First-principles data

ordered WS1.5Te0.5, substitutional vanadium impurity at the W site (next to 5 S and 1 Te) in a sheet, 1-in-12 replacement by PBEsol => substitution energy E_sub -0.03 eV
In3Al2As4Sb (Imm2) by r²SCAN => calculated VBM–CBM gap 0.63 eV
BaPbCl4(101) (P4/mmm), 16.3 Å thin film by v2-sregTM => E_vac − E_CBM 3.72 eV
YRu4Sn6(001) (I-42m), 4.9 Å thin film by PBEsol => electron work function 4.53 eV